Calculated properties

1. PbMgSeTe (P2/m): PET-OMat-S (machine-learned potential) formation energy from the elements -0.70 eV/atom
2. Hf6PdGa2 intermetallic (P-62m): mBEEF mean density of states in a window of roughly ±0.2 eV centred on EF 0.896 states/eV per atom
3. cesium lithium aluminum hydride (Cs2LiAlH6) (Fm-3m): DSH lowest photon energy hν with α ≥ 10 μm⁻¹ 6.001 eV, power reflection coefficient at 589 nm 8.946 %, index of refraction at 589 nm 1.853, extinction coefficient at 589 nm 0.000, index of refraction at 193 nm 2.828, extinction coefficient at 193 nm 0.761
4. C14H24Si2 (C2/m), at p = 1.5 GPa: HSE06+BSE electron–hole binding energy of the lowest direct excitonic state 2.159 eV, index of refraction n at a wavelength of 589 nm accounting for electron-hole attraction 1.810